First-principles data

Calculations on SrCa3Ru2Ga2 (space group Cm) with HSE03 yield a cell volume per atom of 30 A^3/atom.
With DFT-PBEsol, we obtain for rhombohedral manganese metagermanate (MnGeO3) (space group R32) (remark: not the ground state) a K_0 of 189 GPa.
With DFT-PBEsol, we obtain for cubic Ag3Co5Sn4Zr4 (space group P-43m) a K_0 of 152 GPa.
With rSCAN, we obtain for trigonal CdN2Zr (space group P3m1) an orientationally averaged effective hole mass (harmonic average) of 0.435 m0.
With DFT-HSE06, we obtain for trigonal As2AuPt (space group P-3m1) a computed electronic band gap of 0.0 eV.
With SevenNet-0 (machine-learned potential), we obtain for Cs2InH4F (space group P4/mmm) a K_0 of 16 GPa.
With PET-OMat-S (machine-learned potential), we obtain for rhombohedral Co4RhS8V (space group R3m) a ΔE_f of -0.5 eV per atom.
Calculations on V5OsSi2 (space group P-4m2) with DFT-PBEsol yield a near-Fermi-level density of states (DOS, window half-width ≈ 0.2 eV) of 0.489 states/eV per atom, a polycrystalline shear modulus in the Voigt-Reuss-Hill approximation of 144.8 GPa, a Young's modulus (Voigt–Reuss–Hill average) of 361.9 GPa, an elastic constant C11 of 434.0 GPa, an elastic constant C12 of 151.0 GPa and an elastic constant C13 of 123.4 GPa.
With DFT-PBEsol, we obtain for tetragonal CsO4Rb2Re (space group P-42c) (remark: doubtful) an orientationally averaged effective hole mass (harmonic average) of 3.437 m0.
Calculations on tetragonal Ge4SSeTe2 (space group P-4m2) with DFT-PBEsol yield a ΔE_f of 0.0 eV per atom.
Calculations on cubic AgAlHfNi (space group F-43m) with DFT-HSE06 yield a K_0 of 128 GPa.
With DFT-PBEsol, we obtain for trigonal F6MoNa2 (space group P-31m) (+0.75% biaxial strain in the (10-10) plane) a near-Fermi-level density of states (DOS, window half-width ≈ 0.2 eV) of 0.880 states/eV per atom, a DOS spin polarization near E_F of 100 % and a largest single-site spin moment (m_max) of 1.688 μB.
With DFT-PBEsol, we obtain for tetragonal Co3MoRu3Ta (space group P-4m2) a cell volume per atom of 13 A^3/atom.
Calculations on orthorhombic Ru6Si5W (space group Cmmm) with DFT-PBEsol yield a ΔE_f of -0.5 eV per atom.
Calculations on L12 CrPd3 (+1.6% biaxial strain in the (001) plane) with DFT-HSE06 (remark: doubtful) yield a cell volume per atom of 15 A^3/atom.
Calculations on MnPb4 (space group Fmmm) with DFT-PBEsol (remark: not the ground state) yield a cell volume per atom of 28 A^3/atom.
With DFT (LDA), we obtain for cubic Cu6O8Zn (space group Fm-3m) (-1.5% uniaxial strain along [111]) a near-Fermi-level density of states (DOS, window half-width ≈ 0.4 eV) of 0.471 states/eV per atom.
With PET-OMAD-S (machine-learned potential), we obtain for cubic CaGeNa2 (space group Fm-3m) a lowest ω_opt(Γ) (< 0 if imaginary) of 82.10 cm-1.
Calculations on H4MnBi3NS6 (space group R3) with DFT-HSE06 yield a crystal density of 4.853 g/cc, a mean NN distance of 2.027 Å, a length of lattice vector a of 9.880 Å, a lattice parameter c of 10.83 Å and a mean distance between the bismuth site and the 3 closest atoms of 2.580 Å.
Calculations on triclinic C10H6Br2AuI4N2 (space group P-1) with rVV10 (remark: doubtful: a missing or small moment may come from starting with too little spin, or none) yield a ΔE_f of -0.1 eV per atom.
With r²SCAN+D3(BJ), we obtain for monoclinic C6H16ClIN2Zn (space group C2/c) (at 3 GPa) a computed E_g (direct) of 5.251 eV.
Calculations on cubic magnesium hexafluorostannate (MgSnF6) (space group Fm-3m) with TASK yield a computed electronic band gap of 7.8 eV.
With HSE06+D3, we obtain for rhombohedral PtS8Ti3 (space group R-3m) a cell volume per atom of 20 A^3/atom.
With MS-B86bl, we obtain for orthorhombic Ir5Ta3Ti3W (space group Cmm2) a computed electronic band gap of 0.0 eV.
Calculations on monoclinic CrNb6 (space group C2/m) (+3% biaxial strain in the (010) plane) with DFT-r2SCAN yield a cell volume per atom of 17 A^3/atom.
Calculations on tetragonal Cd2CsNaP2 (space group P4mm) with vdW-DF2 yield a cell volume per atom of 31 A^3/atom.
Calculations on orthorhombic Cu5Hg (space group Amm2) with DFT-r2SCAN yield a crystal density of 10.90 g/cc, a mean NN distance of 2.523 Å, a length of lattice vector a of 4.222 Å, a unit-cell parameter b of 2.718 Å, a lattice parameter c of 13.77 Å and a minimum pair distance r_min around Hg sites of 2.690 Å.
Calculations on triclinic AlIn2Se3 (space group P1) with MVS yield a computed electronic band gap of 2.0 eV.
With DFT (LDA), we obtain for trigonal HgMg2S2Te (space group P3m1) (+0.5% uniaxial strain along [0001]) a cell volume per atom of 26 A^3/atom.
Calculations on hexagonal CLu2N2O2 (space group P6_3/mmc) (on the lattice of In2CN2O2) with DFT-HSE06 yield a computed electronic band gap of 5.4 eV.
Calculations on orthorhombic AlLuPd (space group Pnma) (+3% uniaxial strain along [001]) with BEEF-vdW yield a near-Fermi-level density of states (DOS, window half-width ≈ 0.4 eV) of 0.473 states/eV per atom.
With DFT-r2SCAN, we obtain for tetragonal AlFe2O6Sc (space group P4/mmm) a magnetic moment per atom of 0.6 μB per atom.